Simulation summary

Formula; Case; Theory; Remark; Isotropic Al-27 hyperfine coupling of the atom with the most spin (charge state +1) [MHz]
an O vacancy near the interface of amorphous Al2O3 on amorphous InGaZnO4; 3.2 Å into the amorphous Al2O3 from interface 1, at a site bonded to 4 Al; HSE06 hybrid DFT; "one site in one model; this method missed its lab check"; 182.1